r²SCAN+rVV10 predicts that tetragonal (P42/nmc) Hf0.5Zr0.5O2 with Ce on 25% of the cation sites (stress-free, one quasi-random Hf12Zr12Ce8O64 cell) (remark: this method missed its lab check) has an energy referenced to the polar Pca21 structure of 0.9 meV per formula unit.